Computed values

[r2SCAN meta-GGA] Hf2AgN (Cmcm) (remark: metallic, and in good metals electrons carry most of the heat): ratio of bulk modulus to shear modulus = 2.10, P-wave velocity VP = 4.54 km/s, sound velocity vT (shear mode) = 2.45 km/s, mean sound velocity vm = 2.74 km/s, ΘD = 326 K, minimum lattice thermal conductivity κ_min = 0.84 W m-1 K-1
[r²SCAN+rVV10] La3Se2S (P-3m1): g(EF) = 0.60 per eV per atom
[HSE06 hybrid DFT] BaLaNiRuO6 (I-4): computed energy gap = 2.58 eV
[r2SCAN meta-GGA] PdGa4 (P-42_1c): spectral extent of optical hyperbolicity = 0.00 eV, average imaginary part of the interband relative permittivity (800–2500 nm) = 66